| Formula | Space group | System | Theory | Remark | Result | experimental value |
|---|---|---|---|---|---|---|
| TaSiC2 | Pmm2, No. 25 | - | LDA | doubtful: it includes the strain energy of another functional's geometry | E_f 0.44 eV atom⁻¹ | - |
| MgS2 | R-3m | +3% shear strain between [0001] and [1-100] | PBEsol | doubtful | low-frequency dielectric constant 9.2 | - |
| TiZrHf2Se8 | P-3m1, No. 164 | biaxially strained by -2.4% in the (0001) plane | r2SCAN+D3(BJ) | - | ε⊥ (normal to the (0001) plane) 1.068 % | - |
| ordered CuS0.5Se0.5 | P3m1, No. 156 | - | PBE+D3(BJ) | doubtful: it includes the strain energy of another functional's geometry | E_f -0.12 eV atom⁻¹ | - |
| zincite (zinc oxide) | - | uniaxial strain ε = -1% along [11-20] | HSE06@PBE | - | theoretical Eg 2.43 eV | unstrained ZnO (hexagonal, P63mc): band gap = 3.3 eV |
| Bi2CoHf6 | P-62m, No. 189 | - | LDA (VWN) | - | theoretical Eg 0.00 eV | - |
| tetragonal platinum(II) sulfide | - | - | HSEsol | - | theoretical direct gap Eg,dir 1.661 eV | band gap = 0.64 eV (thermal gap) |
| ReMoTe4 | - | 2D sheet | PBE | - | ⟨dNN⟩ 2.718 Å; height difference Δz between the highest and lowest atoms 4.069 Å; unit-cell edge length a 3.422 Å; b lattice parameter 6.289 Å; ⟨d⟩ from the Te site to its 3 NNs 2.762 Å | - |